Computed values

* SnMgN2 (I-42d), (110)-oriented surface, t_film = 6.8 Å: MS1 electron affinity (EA) 4.09 eV
* Ca6GaAl (I4/mmm), (100) surface, 13.1 Å film: HISS theoretical energy gap 0.00 eV
* AlGa4In3Sb8 (Cm), neutral Ga vacancy defect (site 1 of 4), 48 atoms per supercell, pure elements as reference: mBEEF (remark: doubtful: it includes the strain energy of another functional's geometry) ΔEf 2.71 eV
* Zn3Sr4F14 (P-62m), F-site S (site 4 of 4), sublattice concentration 1/28: GW (G₀W₀@r2SCAN) theoretical largest eigenvalue gap in the neighborhood of the Fermi level 3.987 eV, theoretical HOMO-LUMO energy gap ΔEHL 3.799 eV
* Ga3NiLa4 (Pmm2), La-site Zr (9-fold site), sublattice concentration 1/16: PBEsol average DOS within approximately ±0.4 eV of the Fermi level 0.986 states/eV per atom
* HgZn2S3 (P21): PBEsol (remark: doubtful: it relaxed to a cell whose proportions differ from the given one's by over 8%) lowest zone-center optical phonon frequency (negative if imaginary) 21.97 cm⁻¹
* Ru6Pt (R-3m): r2SCAN+SOC enthalpy of formation 0.09 eV/atom
* AlGa6InN8 (P-4m2), neutral In-on-Ga antisite (site 1 of 2), 32 atoms per supercell, pure elements as reference: PET-OMat-S (machine-learned potential) ΔEf 1.42 eV